First-principles data

At the r2SCAN+rVV10 level, initially bare Ag(100), after adsorbing 24.1 F per nm² (1.33 nm² cell) (remark: a rebuilt layer, which a real surface needn't reach; from a provisional projection) shows an average per-bond F–Ag ICOHP of introduced fluorine (coordinated by 6 Ag, at least one exceeding its height by more than 0.6 Å) of -0.52 eV and a mean ICOBI per F–Ag bond for added F coordinated to 6 Ag and lying more than 0.6 Å below at least one of them of 0.07.